First-principles data

Q: What does r2SCAN meta-GGA give for a N interstitial defect (N_i) in diamond cubic Si in No. 227 (zero net charge, N↑ − N↓ = 1)?
A: The distance from N to Si (the nearest Si) is 1.72 Å, the stretching force constant between N and Si (the nearest Si) is 20.0 eV/Å², the distance from N to Si (the 2nd to 3rd nearest Si) is 1.77 Å and the stretching force constant between N and Si (the 2nd to 3rd nearest Si) is 13.7 eV/Å².

Q: What does GGA-PBEsol give for β-Si3N4 (site: N, Wyckoff 2c (3-fold axis))?
A: The distance from N to Si (the 3 nearest Si) is 1.73 Å and the stretching force constant between N and Si (the 3 nearest Si) is 16.2 eV/Å².